Computed values

compound	case	theory	remark	result
clean rutile SnO2(110) slab	ordered monolayer of the sulfonic acid C10H5F17O3S (R-SO3H → RSO3* + H*, R = 1H,1H,2H,2H-perfluorodecyl, H* on a surface anion), 3.11 molecules per nm², 2 per cell	rev-vdW-DF2	sensitive to the slab's thickness	count of tail torsion angles in the gauche state 0 per cell; average number of bonds between adsorbate and surface, N_b 1.5 per molecule; mean bonding distance between oxygen in the molecule and tin in the surface 2.14 Å
adsorbate-free Ag(111) surface	ordered monolayer of the phosphonic acid C12H27O3P (R-PO(OH)2 → RPO3* + H2, R = dodecyl), 4.63 molecules per nm², 1 per cell	rev-vdW-DF2	-	count of tail torsion angles in the gauche state 0 per cell; average number of bonds between adsorbate and surface, N_b 7 per molecule; mean bonding distance between oxygen in the molecule and silver in the surface 2.40 Å